DFT results

At the r²SCAN level, A15 Ta3Au in Pm-3n (-0.5% biaxial strain in the (001) plane) shows a lowest optical phonon at the zone centre (negative if imaginary) of 74.89 cm⁻¹.

At the HSE12s level, trigonal PbSi3 in No. 156 (using the SnSi3 cell parameters) shows a calculated band gap of 0.00 eV.

At the SOGGA11-X level, tetragonal AlHg2NaS4 in No. 121 shows a volume of 24.8 Å³ per atom.

According to PET-OMAD-S (machine-learned potential), Zr2Ta2SiGe in Imma (+2% biaxial strain in the (001) plane) has an energy relative to the unstrained cell of 12.12 meV/atom and a mean in-plane stress, positive in tension of 5.256 GPa.

At the HSE level, rhombohedral CdSiF6 in No. 148 (-1% equibiaxial strain in (10-10)) shows a lowest optical phonon at the zone centre (negative if imaginary) of 91.74 cm⁻¹.

According to rev-vdW-DF2, trigonal BeSe in No. 164 has a calculated band gap of 2.92 eV. Measurements on BeSe (F-43m) find a band gap of 4.2 eV.

According to SCAN, rhombohedral ordered Sc0.5Al0.5YN2 in No. 166 has a calculated smallest direct gap of 1.718 eV.

According to PET-OMat-S (machine-learned potential), tetragonal CuNbTi in No. 129 has a shear modulus (Hill average) of 35.23 GPa, a Young's modulus (Hill average) of 97.26 GPa, an elastic constant C11 of 177.4 GPa, an elastic constant C12 of 123.8 GPa, an elastic constant C13 of 100.3 GPa and an elastic constant C33 of 215.1 GPa.